DFT results

AlGaP₂ (R3m) by DFT (r2SCAN) → cell parameter a 3.862 Å, unit cell dimension c 37.83 Å
1T-hafnium(IV) selenide (P3̄m1) by PBE+D3(BJ) → cell parameter a 3.720 Å, unit cell dimension c 6.085 Å, density 7.659 g/cm3, mean nearest-neighbour distance 2.670 Å, mean interlayer distance 6.085 Å [experiment: a = 3.75 Å (hexagonal), density = 7.46 g/cm³]
Sb₂STe₂ (R3m) by PBE+D3(BJ) → cell parameter a 4.147 Å, unit cell dimension c 28.68 Å
CaF2-type nickel disilicide by DFT (PBEsol) → cell parameter a 5.387 Å [experiment: a = 5.407 Å (bulk)]